Computed values

* InGaPAs (Cm): HSE06@PBE calculated band gap 0.8 eV